Computed values

- bixbyite indium sesquioxide, Na on the In site (NaIn), In site with C2 symmetry, charge state -2: DFT (r2SCAN) shortest Na–O distance around Na (×2) 2.25 Å, force constant k of the Na–O stretch (2 nearest O atoms) 2.3 eV/Å², Na–O distance (3rd to 4th nearest O atoms) 2.37 Å, k_stretch(Na–O) for the 3rd–4th nearest O 0.8 eV/Å², Na–O distance (5th to 6th nearest O atoms) 2.40 Å, Na–O stretching force constant for the 5th to 6th nearest O atoms 0.5 eV/Å²